compound & symmetry & system & method & result \\
\hline
orthorhombic Y$_2$Se$_2$HI & Pmm2 & under biaxial strain of -1.5% in the (010) plane & DFT-PBEsol & longest I–neighbour distance in the first coordination sphere 2.962 Å; (010) out-of-plane strain 0.438 % \\
orthorhombic Na$_6$Cl$_5$I & Cmmm & under biaxial strain of +0.5% in the (001) plane & DFT-PBEsol & longest I–neighbour distance in the first coordination sphere 3.072 Å; (001) out-of-plane strain -0.203 % \\
CuInPI & I212121 & +3% biaxial strain in the (100) plane & DFT-PBEsol & longest I–neighbour distance in the first coordination sphere 3.042 Å; (100) out-of-plane strain -3.978 % \\
CuBiBr2I2 & P2/m & at 4.5 GPa & PBE+D3(BJ) & longest I–neighbour distance in the first coordination sphere 3.006 Å; volumetric change -13.43 % \\
orthorhombic InTl$_2$I$_3$ & Cmmm & - & DFT-PBEsol & longest I–neighbour distance in the first coordination sphere 3.585 Å \\
Cs2SnBr3I3 & Fmm2 & - & DFT-PBE & longest I–neighbour distance in the first coordination sphere 2.903 Å \\
orthorhombic Sb$_2$SSeI$_2$ & Pmn2$_1$ & under biaxial strain of -2% in the (001) plane & PBE+D3(BJ) & longest I–neighbour distance in the first coordination sphere 3.151 Å; (001) out-of-plane strain 2.120 % \\
CsGeI2Br & Pmmm & - & DFT-PBEsol & longest I–neighbour distance in the first coordination sphere 2.996 Å \\